Calculated properties

DFT-r2SCAN run on MgAgAs-type LuPtSb(110), 6.8 Å slab (remark: doubtful: it includes the strain energy of another functional's geometry) finished: E_surf = 1.30 J m-2
DFT-r2SCAN run on Co6PdNi in P3m1, (11-20) surface, 5.0 Å film (remark: doubtful) finished: spin polarisation near the Fermi level = -73.20 %
r2SCAN+D3(BJ) run on AlICl6 in P2_1, Te_{Cl} (site 6 of 6), 1 in every 24 substituted finished: lattice parameter a = 6.104 Å, cell parameter along the b axis = 11.07 Å, c = 7.053 Å, avg. dopant–NN distance = 2.613 Å, per-atom volume change ΔV/V0 = 2.191 %
DFT-PBEsol run on NiCu3Al2 in C2/m finished: atomic volume = 12.4 Å^3/atom
MACE-MPA-0 (machine-learned potential) run on HfNi4Al3 in R-3m, Zn_{Al} (8-fold site), 1 in every 12 substituted finished: substitution energy = 0.83 eV
rVV10 run on V2Sn3Se10 in C2/m, two-dimensional crystal, number of layers: 1 finished: workfunction = 5.57 eV
DFT-HSE06 run on AgAl5 in P-3m1, Si substituting for Al (site 1 of 3), 1 in 20 finished: substitution energy = 0.63 eV
DFT (LDA) run on Cd6S5Se in P-4m2, In substituting for Cd (site 1 of 3), 1 in 12 (remark: doubtful: it includes the strain energy of another functional's geometry) finished: substitution energy = 0.77 eV
DFT-HSE06 run on CaSn2 in R-3m finished: computed bandgap energy = 0.00 eV
DFT-PBEsol run on HfV6Ga6 in Immm (remark: doubtful: it relaxed to a cell whose proportions differ from the given one's by over 8%) finished: electronic DOS in a window of about ±0.4 eV centered on the Fermi energy = 0.843 states/eV per atom
DFT-HSE06 run on PtNi6AgAl8 in Cmmm, V_{Ni}^0 (site 2 of 3), 32 atoms per supercell, pure elements as reference (remark: doubtful: it includes the strain energy of another functional's geometry) finished: formation energy E_f = 1.14 eV
DFT (LDA) run on auricupride (AuCu3) finished: electronic DOS in a window of about ±0.2 eV centered on the Fermi energy = 0.243 states/eV per atom, Fermi velocity averaged over the Fermi surface = 9.068 10⁵ m/s
DFT (LDA) run on Mg4Au5Al(101) in P4/mmm, 12.7 Å slab (remark: doubtful) finished: electronic DOS in a window of about ±0.2 eV centered on the Fermi energy = 0.292 states/eV per atom
DFT-HSE06 run on Ca2Rh(111) in Fm-3m, 11.8 Å slab finished: workfunction = 2.63 eV
HSE06+D3(BJ) run on GeBiTe3 in P-31m, two-dimensional crystal, N = 3 layers finished: computed bandgap energy = 1.07 eV
rVV10 run on NbSe5 in Cmcm, sheet, 3 layers finished: computed bandgap energy = 0.00 eV
rVV10 run on MgPb4S5 in Immm, neutral Pb vacancy (site 2 of 2), 30-atom cell, from the pure elements (remark: doubtful: it includes the strain energy of another functional's geometry) finished: formation energy E_f = 2.12 eV
DFT-PBEsol run on strontium monofluorophosphate(001) in P2_1/c, 3.4 Å slab finished: E_surf = 0.30 J m-2
HISS run on IrCo2NiGa4(11-20) in R-3m, 8.2 Å slab finished: net spin moment = 0.40 μB/atom
PET-OMat-S (machine-learned potential) run on Cu8Ge in I4/mmm finished: incompressibility = 127 GPa
DFT-r2SCAN run on Fe6GaSi in P4/mmm, Al_{Ga}, 1 in every 4 substituted (remark: doubtful: it includes the strain energy of another functional's geometry) finished: substitution energy = -0.37 eV
DFT-r2SCAN run on Ag3In in P6_3/mmc, Zn_{In}, 1 in every 6 substituted finished: lattice parameter a = 5.912 Å, c = 4.767 Å, avg. dopant–NN distance (12 neighbors) = 2.901 Å, per-atom volume change ΔV/V0 = -1.639 %
DFT-r2SCAN run on HfWSi in Pnma, V_{W}^0, 24 atoms per supercell, pure elements as reference finished: formation energy E_f = 2.27 eV
DFT-r2SCAN run on LaRhPdGa2(100) in P4/nmm, 6.5 Å slab finished: average nearest-neighbor distance ⟨dNN⟩ = 2.570 Å, slab thickness between the outermost nuclei = 4.896 Å, minimum interatomic distance = 2.406 Å